{"formula": "Ag2In2Te3Se", "sg": "C2", "xc": "hybrid DFT (HSE06)", "theoretical least direct gap [eV]": 0.95}
{"formula": "triclinic ordered Mg0.375Cd0.625Se2", "sg": "#1", "xc": "hybrid DFT (HSE06)", "theoretical least direct gap [eV]": 2.08}
{"formula": "orthorhombic ordered W0.5Mo0.5Se1.5S0.5", "sg": "#31", "xc": "r2SCAN+rVV10", "theoretical least direct gap [eV]": 1.45}
{"formula": "Nb6V3O11", "sg": "R-3m", "xc": "r2SCAN+U", "theoretical least direct gap [eV]": 0.57}
{"formula": "triclinic Cs6Ta5ReOCl4F30", "sg": "#1", "xc": "hybrid DFT (HSE06)", "theoretical least direct gap [eV]": 2.79, "theoretical band gap with spin-orbit coupling [eV]": 2.72}
{"formula": "orthorhombic Ag2SiS3", "sg": "#36", "xc": "hybrid DFT (HSE06)", "theoretical least direct gap [eV]": 2.82, "theoretical band gap with spin-orbit coupling [eV]": 2.31}
{"formula": "tetragonal indium tellurate", "sg": "#136", "xc": "hybrid DFT (HSE06)", "theoretical least direct gap [eV]": 2.56, "density [g/cm³]": 6.81, "energy above competing phases [meV/atom]": 25}
{"formula": "monoclinic ordered In0.2Al0.8As", "sg": "#4", "xc": "hybrid DFT (HSE06)", "theoretical least direct gap [eV]": 2.42}
{"formula": "MgAs2O4", "sg": "P42/mbc", "xc": "hybrid DFT (HSE06)", "theoretical least direct gap [eV]": 4.17, "density [g/cm³]": 4.00, "energy above competing phases [meV/atom]": -14}
{"formula": "tetragonal Rb2MgBr4", "sg": "#139", "xc": "hybrid DFT (HSE06)", "theoretical least direct gap [eV]": 5.29, "theoretical band gap with spin-orbit coupling [eV]": 4.95}
{"formula": "orthorhombic Al2SeO6", "sg": "#58", "xc": "hybrid DFT (HSE06)", "theoretical least direct gap [eV]": 4.82, "theoretical band gap with spin-orbit coupling [eV]": 4.82}
{"formula": "monoclinic tin monoarsenide", "sg": "#12", "xc": "hybrid DFT (HSE06)", "theoretical least direct gap [eV]": 0.61, "density [g/cm³]": 5.56, "energy above competing phases [meV/atom]": -25}
{"formula": "Be3As2", "sg": "P-4m2", "xc": "DFT (r2SCAN)", "theoretical least direct gap [eV]": 0.89}
{"formula": "tetragonal CuAuGaAlTe4", "sg": "#82", "xc": "hybrid DFT (HSE06)", "theoretical least direct gap [eV]": 1.25}
{"formula": "Dy2S3", "sg": "Pnma", "experiment": "band gap 1.77 eV (orthorhombic)", "xc": "hybrid DFT (HSE06)", "remark": "4f levels left out", "theoretical least direct gap [eV]": 1.52}
{"formula": "triclinic Ag6Cd3Sb4Se9S3", "sg": "#1", "xc": "hybrid DFT (HSE06)", "theoretical least direct gap [eV]": 1.54, "theoretical band gap with spin-orbit coupling [eV]": 1.47}